formula & symmetry & method & calculated band gap [eV] \\
\hline
Y$_{3}$BiO$_{7}$ & Cmcm & DFT (r2SCAN) & 1.92 \\